Simulation summary

Q: What does r²SCAN give for a B substitutional on Ge (BGe) in alpha-quartz GeO₂ [P3₁21, no. 152] (total magnetic moment 2 μB for q = +1 and 1 μB for q = 0, metastable configuration at q = +1) (remark: the same atoms are lower as another defect; one charge would lose its carrier to a band; depends on the cell's size; this method missed its lab check)?
A: The E(1+/0) - E_VBM is -0.12 eV and the E_CBM - E(1+/0) is 4.34 eV.

Task: estimate the r²SCAN result for one N atom replacing one O atom in amorphous Ga-Zn oxide (Ga:Zn atomic ratio 1:1) (at an O position whose bonds measured 1.86 and 1.87 Å to Ga and 1.93 Å to Zn before the defect was introduced) (remark: a learned potential made the glass; not checked against measurements, and a related check on crystals missed; one site in one model).
Answer: E(1+/1-) - E_VBM 0.41 eV

Task: estimate the HSE result for an Ag substitutional on Zr (AgZr) in ZrO₂ [P4₂/nmc, no. 137] (remark: less sure for a partly filled d or f shell; the host's gap may be too narrow).
Answer: E(1+/2-) - E_VBM 1.78 eV and E_CBM - E(1+/2-) 3.93 eV

Task: estimate the r²SCAN result for a Mo interstitial defect (Moᵢ) in α-Al₂O₃ (net spin moment: 1 μB for charge -1, 0 μB for charge -2) (remark: one charge is never the lowest (negative U); this method missed its lab check).
Answer: E(1-/2-) - E_VBM 5.98 eV and E_CBM - E(1-/2-) 1.17 eV

Q: What does r²SCAN+rVV10 give for an adatom of Ni on free-standing monolayer MoS2 (2H) under 2% biaxial compression (remark: such values missed their lab check)?
A: The E(1+/0) - E_VBM is 0.02 eV, the E_CBM - E(1+/0) is 2.01 eV, the ε(+1/0) − E_vac is -6.08 eV, the E(0/1-) - E_VBM is 2.30 eV, the E_CBM - E(0/1-) is -0.27 eV and the ε(0/-1) − E_vac is -3.80 eV.

Q: What does DD-RSH-CAM give for a Ca substitutional on In (CaIn) in InAl₃P₄ [P4̄3m, no. 215] (ordered alloy) (remark: not converged with the cell's size; a lower state may be missing; this method missed its lab check)?
A: The E(1+/0) - E_VBM is 0.16 eV, the E_CBM - E(1+/0) is 2.39 eV, the E(0/1-) - E_VBM is 0.52 eV and the E_CBM - E(0/1-) is 2.03 eV.

Q: What does HISS give for interstitial O next to interstitial O in β-Si3N4 [P63/m] (net spin 1 μB at charge -1 and 0 μB at charge -2) (remark: this method missed its lab check)?
A: The E(1-/2-) - E_VBM is 3.05 eV and the E_CBM - E(1-/2-) is 3.57 eV.

Q: What does HSE give for the Sc-As pair (ScSi–AsSi) in 4H-SiC (lowest-energy configuration for each charge state) (remark: not checked against measurements)?
A: The E(1+/0) - E_VBM is 0.24 eV, the d(E_T − E_V)/dp, +1/0 level is 4 meV/GPa and the ∂(E_CBM − ε(+1/0))/∂P is -2 meV/GPa.

Task: estimate the rev-vdW-DF2 result for the adjacent Nb_W–P_Se complex in free-standing monolayer 2H-WSe₂ (remark: such values missed their lab check).
Answer: E(1-/2-) - E_VBM 1.42 eV, E_CBM - E(1-/2-) 0.18 eV and ε(-1/-2) − E_vac -3.90 eV

Task: estimate the HISS result for an Os substitutional on Ga (OsGa) in β-Ga₂O₃ [C2/m, no. 12] (Ga site with O coordination number 6 and average bond distance 2.00 Å, supercell moment 3 μB for charge +2, 2 μB for charge +1) (remark: this method missed its lab check).
Answer: E(2+/1+) - E_VBM 2.33 eV and E_CBM - E(2+/1+) 3.06 eV

Task: estimate the r²SCAN result for the Ti-Al pair (TiHf–AlZr) in HfZrO₄ [Pc, no. 7] (ordered alloy, ground-state structure in each charge state) (remark: the pair may not be bound; not checked against measurements).
Answer: E(2-/3-) - E_VBM 4.33 eV, d(E_T − E_V)/dp, -2/-3 level 19 meV/GPa and ∂(E_CBM − ε(-2/-3))/∂P -6 meV/GPa

Q: What does DD-r²SCAN give for O on As's site next to interstitial H in zinc-blende GaAs [F-43m] (net spin 1 μB at charge +1 and 0 μB at charge 0, in a metastable form at charge 0) (remark: one charge is never the lowest (negative U); it has rearranged away from the named sites)?
A: The E(1+/0) - E_VBM is 0.52 eV and the E_CBM - E(1+/0) is 0.83 eV.

Q: What does DD-RSH-CAM give for Sc on Ge's site in cristobalite-like GeSe2 [I-42d] (remark: less sure for a partly filled d or f shell; this method missed its lab check)?
A: The E(1+/1-) - E_VBM is 0.71 eV and the E_CBM - E(1+/1-) is 2.14 eV.

Q: What does HSE give for a Mn interstitial defect (Mnᵢ) in Cu₂O [Pn3̄m, no. 224] (remark: a lower state may be missing; spin-orbit coupling matters here, and is left out; a less sure level; less sure for a partly filled d or f shell; the guest may have taken a host atom's site; this method missed its lab check)?
A: The E(2+/1+) - E_VBM is 0.69 eV, the E_CBM - E(2+/1+) is 1.35 eV, the E(1+/0) - E_VBM is 1.64 eV and the E_CBM - E(1+/0) is 0.39 eV.

Task: estimate the DD-RSH-CAM + a hydrogenic model with r²SCAN's band mass result for an Er-for-Ge substitution in alpha-GeSe (remark: this method missed its lab check; 4f levels left out).
Answer: E(1+/0) - E_VBM 1.30 eV and E_CBM - E(1+/0) 0.01 eV

Task: estimate the HSEsol result for the Y-Sc pair (YAl–ScAl) in AlN (lowest-energy configuration for each charge state) (remark: its two charges lie on unlike sites or axes; not checked against measurements).
Answer: E(0/1-) - E_VBM 5.38 eV, d(E_T − E_V)/dp, 0/-1 level 17 meV/GPa and ∂(E_CBM − ε(0/-1))/∂P 25 meV/GPa

Task: estimate the HSE result for a Sn substitutional on Al (SnAl) in rhombohedral LaAlO₃ (lowest-energy configuration for each charge state) (remark: not checked against measurements).
Answer: E(1+/1-) - E_VBM 5.31 eV

Q: What does r²SCAN give for oxygen interstitial in a-InGaZnO₄ (at a site where it rests at charge 0 as a peroxide ion, with O bonded to Ga at 1.86 Å, Ga at 2.25 Å, and O bonded to Zn at 1.92 Å) (remark: a learned potential made the glass; not checked against measurements, and a related check on crystals missed; one site in one model; includes a lasting rearrangement of the glass)?
A: The E(0/2-) - E_VBM is 0.25 eV.

Q: What does PBEsol on r²SCAN geometries give for an extra Ir atom in amorphous TiSi2O6 (mean over cells' lowest sites) (remark: not checked against measurements; a learned potential made the glass)?
A: The E(3+/2+) - E_VBM is 0.73 eV, the E(2+/1+) - E_VBM is 0.96 eV, the E(1+/0) - E_VBM is 2.20 eV and the E(0/1-) - E_VBM is 2.64 eV.

Q: What does r²SCAN give for Pb on Mg's site in MgO [Fm-3m] (net spin 0 μB at charge +2 and 1 μB at charge +1) (remark: this method missed its lab check)?
A: The E(2+/1+) - E_VBM is 2.10 eV and the E_CBM - E(2+/1+) is 3.59 eV.

Q: What does G0W0@r²SCAN + r²SCAN+rVV10 relaxation energies give for a Pt substitutional on Al (PtAl) in In₃AlAs₄ [P4̄3m, no. 215] (ordered alloy) (remark: spin-orbit coupling matters here, and is left out; less sure for a partly filled d or f shell; a lower state may be missing; not converged with the cell's size; not checked against measurements)?
A: The E(1+/0) - E_VBM is 0.42 eV and the E(0/1-) - E_VBM is 0.90 eV.